DFT results

## Hf₂CaPbO₆ (P4/mmm, tetragonal)
MACE-MPA-0 (machine-learned potential) results
bulk modulus: 170 GPa

## Pb₄TeSeS₂ (Fmm2, orthorhombic)
PBEsol results
formation energy: -0.31 eV per atom